DFT results

At the DFT-PBEsol level, intermetallic Sr4Mg5La (space group P4/mmm) shows a formation energy from the elements of -0.06 eV atom⁻¹.